DFT results

DFT (r2SCAN) run on Y2AuZn3Ga4 [C222, #21] finished: cell length a = 5.871 Å, b = 5.873 Å, lattice constant c = 10.62 Å
DFT (r2SCAN) run on TaVGe [P4/nmm] finished: cell length a = 3.589 Å, lattice constant c = 7.072 Å
r²SCAN+rVV10 run on Sn2WMoS8 [P-6m2, #187] finished: cell length a = 3.374 Å, lattice constant c = 24.59 Å
DFT (r2SCAN) run on hexagonal Ni3N finished: cell length a = 4.573 Å, lattice constant c = 4.240 Å; vs experiment: a = 4.63, c = 4.31 Å